[r2SCAN] trigonal C3Si2Zr (P3m1) (remark: doubtful): orientationally averaged electronic relative permittivity ε_r,∞ = 11.61, static refractive index n(0) averaged over directions = 3.408
[evGW0@PBEsol] POFCl2 (P21/c): calculated E_g (direct) = 9.303 eV
[PBEsol] trigonal ordered In0.25Ga0.75P0.75Sb0.25 (P3m1), pressurized to 2 GPa: lowest Γ-point phonon frequency excluding acoustic modes (imaginary reported as negative) = 39.65 cm-1
[PBEsol] NbRhSn (F-43m): calculated band gap E_g = 0.68 eV
[PBEsol] orthorhombic ordered Cd0.5Mg0.5S0.75Se0.25 (Pmm2), pressurized to 1 GPa: total (electronic + ionic) dielectric constant = 8.1
[LDA] Au3InSb2 (I4/mmm), +5.4% shear strain between [100] and [001]: DOS within ~0.2 eV of E_F = 0.426 states/eV per atom
[HSE06] MnP-type zirconium monotelluride: DOS within ~0.4 eV of E_F = 0.354 states/eV per atom
[r2SCAN] AlBN2 (Pmn21): mass density = 3.409 g/cm^3, average nearest-neighbour interatomic distance = 1.635 angstrom, cell parameter a = 2.830 angstrom, b lattice parameter = 5.017 angstrom, unit-cell parameter c = 4.516 angstrom, avg. 1NN shell distance (N site) = 1.642 angstrom